{"formula": "monoclinic Pd₈BAs₂", "sg": "No. 12", "xc": "DFT (r2SCAN)", "volume-normalised absorption cross-section of a small spherical particle in water over 400–700 nm [μm²/μm³]": 17, "volume-normalised absorption cross-section of a small spherical particle in water over 700–1350 nm [μm²/μm³]": 5.2}
{"formula": "rhombohedral IrNi₂Ba", "sg": "No. 160", "xc": "DFT (r2SCAN)", "volume-normalised absorption cross-section of a small spherical particle in water over 400–700 nm [μm²/μm³]": 16, "volume-normalised absorption cross-section of a small spherical particle in water over 700–1350 nm [μm²/μm³]": 2.7}